Computed values

With DFT (r2SCAN), we obtain for LiMoO2 (F-43m) a lattice thermal conductivity in its best direction at 300 K by the Boltzmann equation in r2SCAN of 12.35 W/(m K).
With DFT (r2SCAN), we obtain for ordered Ga0.25Al0.75As (P3m1) a lattice thermal conductivity in its best direction at 300 K by the Boltzmann equation in r2SCAN of 53.19 W/(m K).